compound; symmetry; case; theory; remark; result; experimental value
Na2TlPBr6; R-3; -; MACE-MPA-0 (machine-learned potential); -; lowest zone-center optical phonon frequency (negative if imaginary) 14.78 cm⁻¹; -
SrCuSbF; P4/nmm; -; HSE06; -; near-Fermi-level density of states (DOS, window half-width ≈ 0.2 eV) 0.181 states/eV per atom; -
Zn3In2Te2; R-3m; at the lattice parameters of Ni3In2Te2; HSE06; doubtful; near-Fermi-level density of states (DOS, window half-width ≈ 0.2 eV) 0.258 states/eV per atom; -
mercuric cyanamide; R-3m; -; PBEsol0; -; theoretical E_gap 2.47 eV; -
Y2CdCu3; P4mm; -; PBEsol; -; "lowest zone-center optical phonon frequency (negative if imaginary) 70.97 cm⁻¹; phonon contribution to the basal-plane electrical resistivity at 300 K 15.48 micro-ohm cm; c-axis resistivity due to electron-phonon scattering at 300 K 45.23 micro-ohm cm; electron-phonon coupling strength λ 0.221; electronic MFP λe (T = 300 K) 11.56 nm"; -
CdZrN2; R-3m; -; WC; -; theoretical min. direct gap 2.219 eV; -
YMn2GeSi; I4mm; -; rMS-RPBEl; -; E_form -0.58 eV/atom; -
arsenic(III) selenide; Pnma; -; r2SCAN+rVV10; -; E_form -0.10 eV/atom; As2Se3 (phase not stated): formation enthalpy -102.6 kJ/mol
SrPdRhGe2; I-4m2; -; r²SCAN; -; E_form -0.75 eV/atom; -
tetragonal TiIr; -; -; r2SCAN+rVV10; -; "near-Fermi-level density of states (DOS, window half-width ≈ 0.2 eV) 0.873 states/eV per atom; average electron speed at the Fermi level 4.546 10⁵ m/s; ΔE relative to Cmmm 25.51 meV atom⁻¹"; -
Mg6AlIn; P4/mmm; -; OFR2; -; near-Fermi-level density of states (DOS, window half-width ≈ 0.2 eV) 0.419 states/eV per atom; -
HfPtGa; P6_3/mmc; -; BEEF-vdW; -; E_form -0.82 eV/atom; -
Mg2PdO4; Cmmm; -; HSE06; -; "lattice constant a 5.962 angstrom; cell length b 8.473 angstrom; c lattice constant 2.991 angstrom; volumetric mass density 4.815 g/cm^3; mean NN distance 2.022 angstrom"; -
In4AsBi3; P-43m; at the lattice parameters of Ga4AsBi3; r²SCAN; -; near-Fermi-level density of states (DOS, window half-width ≈ 0.2 eV) 0.014 states/eV per atom; -
CsRbTe2; Pmc2_1; (001) in-plane biaxial strain of -1%; HSE06; -; lowest zone-center optical phonon frequency (negative if imaginary) 26.77 cm⁻¹; -
BaAuAlGe2; I4mm; -; MACE-MPA-0 (machine-learned potential); without LO-TO splitting; highest phonon wavenumber at q = 0 (without LO–TO splitting) 234 cm⁻¹; -